crystal; space group; case; theory; remark; result
a-Si3N4 slab terminated by NH2 (4.3 nm⁻²) and NH (4.3 nm⁻²); -; "(ethylcyclopentadienyl)(pyrrolyl)ruthenium adsorbed on a full inhibitor layer of acetic acid (bound by AcOH + NH2* → C2H3O2* + NH3; 4.3 per nm²), 1.16 nm² cell"; r²SCAN+rVV10; "one patch of a glass that a learned potential made; the slab has a lower form"; "shortest distance from the molecule's N to the surface's H 2.37 Å; height of the precursor's Ru above the undisturbed layer's top heavy atom 1.3 Å; net Bader charge of the adsorbed molecule 0.02 e"
amorphous In-Ga mixed oxide with a molar In-to-Ga ratio of 2:1; -; "In atom (bonded to 5 O; 3.20 Å from the defect) at interstitial H (charge +1; as a hydroxyl; nearest metals In at 2.6 Å, In at 2.6 Å, In at 2.9 Å, In at 3.2 Å and Ga at 3.4 Å)"; DFT (r2SCAN); "such values missed their lab check, which had only other elements; a learned potential made the glass"; "quadrupole coupling C_Q of ¹¹⁵In 270 MHz; field-gradient asymmetry η 0.56"
clean (111) facet of Pt; -; "reaction [C2H3O2]* + MoCl5 → Cl* + [C2H3O2]MoCl4* at a full inhibitor layer of acetic acid (bound by AcOH → C2H3O2* + ½ H2; 7.2 per nm²), less one molecule per cell,, 1.67 nm² cell"; r²SCAN+rVV10; "not checked against measurements; a product has no bond to the surface, and might desorb"; reaction energy (from the separated reactants to the adsorbed products) -1.69 eV
amorphous In-Ga oxide (In:Ga = 1:1); -; "hydroxyl's O at interstitial H (charge -1; with two electrons trapped on metals)"; HSE06 ΔSCF on r²SCAN geometries; "a learned potential made the glass; some sites may ionize in a larger cell; some sites aren't minima in HSE06; most sites include a lasting rearrangement of the glass; most sites are probably less stable than at charge +1"; scatter (1σ) of the core-level O 1s binding-energy shift (over 16 sites) 0.56 eV
clean (0001) facet of Co; -; "reaction CoCp2 → Co(C5H5)* + C5H5* (CoCp2 = bis(cyclopentadienyl)cobalt) at a full inhibitor layer of bis(dimethylamino)dimethylsilane (bound by SiMe2(NMe2)2 → SiC6H17N2* + ½ H2; 0.7 per nm²), 1.47 nm² cell"; rev-vdW-DF2//r²SCAN+rVV10; "not checked against measurements; the inhibitors move aside, over an unknown barrier"; reaction energy (from the separated reactants to the adsorbed products) -2.57 eV
HfO2:Sr (6.25 cat%) in the monoclinic P21/c phase with compensating V_O on 3.12% of sites; -; stress-free, one quasi-random Hf30Sr2O62 cell; HSE06 on r²SCAN+rVV10 geometries; not checked against measurements; calculated band gap (counting any defect levels) 5.08 eV
clean RuAl(110); -; C atom (bonded to 3 H and Al) of intact adsorbed AlMe2(OiPr), coverage 1.00 per nm²; PBEsol ΔSCF on r²SCAN+rVV10 geometries; "not checked against measurements; at best metastable, as a reacted form is lower"; core-level C 1s binding-energy shift (relative to C bonded to 3 H and Al in gaseous AlMe2(OiPr), after adding the adsorbate-free surface's work function) -1.30 eV
COOH(a) → CO(a) + OH(a) on the molybdenum (111) surface; -; -; r²SCAN+rVV10//rev-vdW-DF2; the same calculation in rev-vdW-DF2 missed its lab check; activation barrier from the adsorbed reactant 0.22 eV
W–Pt pair (neutral atoms, isolated); -; lowest electronic state found, relative to the separate atoms; scalar-relativistic PBE0; not checked against measurements; interaction energy (1 Å apart) 296.7 eV
InGaZnO4; P2/m; Mg on Zn's site next to a vacancy of Zn, Ga and Zn ordered in rows, charge -1, spin 1/2, about C1 symmetry, nucleus: Ga with 4 O at 1.82 to 1.89 Å, 2.39 Å from the atom with the most spin; PBEsol on HSE06 geometries; this charge is never the stable one; "quadrupole coupling eQVzz/h of ⁶⁹Ga -17.7 MHz; net spin on the atom (in its Voronoi cell) -0.003 electrons"
WSi2; I4/mmm; C11b structure, under a constant hydrostatic pressure of 4 GPa, in tension along [100], other stresses relaxed, stress and strain counted from the hydrostatic state; DFT (r2SCAN); past the first instability in r2SCAN; "distance between the Si-Si neighbours that the load stretches most (at 15% tensile strain) 2.735 Å; distance between the Si-Si neighbours that the load stretches most (at 16.2% tensile strain) 2.744 Å; distance between the Si-Si neighbours that the load stretches most (at 17.5% tensile strain) 2.752 Å"
dissociation of adsorbed Si2H6 into 2 adsorbed SiH3 on Rh(111) at a Cl precoverage of 4.0 nm⁻²; -; 1.01 nm² cell; r²SCAN+rVV10//rev-vdW-DF2; "the same calculation in rev-vdW-DF2 missed its lab check on clean surfaces' barriers; an adsorbed state may be short-lived; the path may rise further; only an estimate, as no saddle converged; the slab's lower magnetic state isn't used; further bonds break past the saddle"; reverse activation barrier from the separately adsorbed products 3.96 eV
CH3CH2CH3 on the Ni/Si-terminated NiSi(010) surface (b < a < c setting); -; -; detailed balance with unit sticking on rev-vdW-DF2; this method missed its lab check on binding energies; "log10 of the desorption rate constant in s⁻¹ (200 °C) 12.1; log10 of the desorption rate constant in s⁻¹ (300 °C) 12.5; log10 of the desorption rate constant in s⁻¹ (400 °C) 12.8"
HCl adsorbed on fluorinated bixbyite Y2O3(111) with 3.1 bridging F per nm²; -; coverage 0.52 per nm², intact; RPA@PBEsol//r²SCAN+rVV10; "not checked against measurements; at best metastable, as a reacted form is lower in r2SCAN+rVV10"; adsorption energy (negative if bound) -0.29 eV
Nb3Al; Pm-3n; off-center O on Nb's site; DFT (r2SCAN); "the lattice has imaginary phonons in one or more functionals; may depend on the cell's size"; "relaxation volume (216-site supercell) -1.4 Å³; distance from the defect atom to the nearest Al atom 2.07 Å; displacement of the O defect atom from the center of its site 1.46 Å; Bader charge of the O defect atom -1.41 e"
2H-WSe2; -; selenium vacancy (VSe), 2H polytype, at the measured lattice, charge 0, atom: W with 5 Se at 2.49 to 2.53 Å, 2.5 Å from the defect; r²SCAN ΔSCF; such values missed their lab check, which had only other elements; "core-level W 4f binding-energy shift (relative to the perfect crystal) 0.00 eV; initial-state part of the W 4f shift (relative to the perfect crystal) 0.04 eV; final-state (screening) part of the W 4f shift (relative to the perfect crystal) -0.04 eV"
cubic Si; #227; N_i at the core of the undissociated screw dislocation, Burgers vector 1/2⟨110⟩, line along ⟨110⟩, core structure: glide set, reconstructed with a double period, one defect per 15.4 Å of line; DFT (r2SCAN); -; "distance from N to its nearest atom (in the bulk, charge 0) 1.72 Å; Löwdin charge of N (in the bulk, charge 0) -0.94 e; Hirshfeld moment of N (in the bulk, charge 0) 0.04 μB; relaxation volume (in the bulk, charge 0) 4.6 Å³"
gas-phase reaction Rh(EtCp)(chd) → Rh(cyclo[CH2CHCHCHCHCH]) + cyclo[C(CH2CH3)CHCH2CHCH]; -; chd: 1,3-cyclohexadiene; optB88-vdW//PBE0-D3(BJ); "the same calculation in ωB97M-V missed its lab check on main-group barriers; the saddle lies below the separated products; a bond opens before this saddle, over an unknown barrier"; activation enthalpy at 298 K (one step) 236.3 kJ/mol
polar orthorhombic HfO2 (space group 29) with cation-site Cr at 18.8% and compensating O vacancies on 4.69% of the O sublattice; -; stress-free, one quasi-random Hf26Cr6O61 cell; DFT (PBEsol); not checked against measurements; mean optical permittivity 5.47
AlN(10-10), with one NH2 on each top Al and one H on each top N, after adsorbing 1.1 HF per nm²; -; removal of one surface atom as NH3(g), 0.93 nm² cell; rev-vdW-DF2//r²SCAN+rVV10; "not checked against measurements; an upper bound"; removal energy (at the easiest site found, with any ligands taken from the surface) 0.36 eV
Si0.5Ge0.5(100)(2×1) with one H per dimer atom; -; "etch step (*Si)2GeF2 + HF(g) → (*Si)GeF3 + *SiH (HF breaking the Ge-Si back bond; once the site has reacted with 1 HF), at a site where one Ge atom starts bonded to F at 1.74, F at 1.76, Si at 2.39, Si at 2.39 Å, 1.22 nm² cell"; r²SCAN+rVV10; one random arrangement of the alloy; "zero-point correction to the activation barrier (from the adsorbed state) -0.15 eV; zero-point correction to the transition-state energy (relative to the separated reactants) -0.08 eV; zero-point correction to the adsorption energy before reaction 0.08 eV; zero-point correction to the reaction energy (from the separated reactants to the product) 0.02 eV"
La3Nb2N6; I4/mmm; r2SCAN structure; LAK + Boltzmann transport with a constant mean free path; "the same calculation in r2SCAN missed its lab check; so anisotropic that a polycrystal's value can lie far from the mean; numerically unsure, as it hardly conducts in one direction"; apparent carrier density from the size of the mean Hall coefficient at 295 K 0.390 ×10²² cm⁻³
amorphous mixed oxide of indium, gallium and zinc in the atomic proportions 4:1:1; -; O atom (bonded to 2 In and 1 Zn at 1.87 to 2.14 Å), defect-free, quenched sample 1; LAK on r²SCAN geometries; "such values missed their lab check; a learned potential made the glass"; quadrupole coupling C_Q of ¹⁷O 4.65 MHz
gas-phase reaction RuCp2 + SiH(OSiH3)3 → RuHCp + Si(OSiH3)3(cyclo[CHCHCHCHCH]); -; "second reactant: a molecular model of a hydride; surface modeled: silica"; ωB97M-V//ωB97X-D3(BJ); -; "Eckart tunneling factor at the highest transition state (100 °C) 1; Eckart tunneling factor at the highest transition state (200 °C) 1; Eckart tunneling factor at the highest transition state (300 °C) 1; Eckart tunneling factor at the highest transition state (400 °C) 1"